DFT results

crystal	symmetry	theory	real part of the dielectric function at 633 nm	ε″(633 nm)
Mg2N6TaZr3	C2/m, no. 12	r2SCAN	-5.1	5.1
La6InGa	P4/mmm	r2SCAN	-12	29
AlMo8V2	C2/m, no. 12	r2SCAN	-3.1	33
Ta3W	P4/mmm, no. 123	r2SCAN	-0.45	12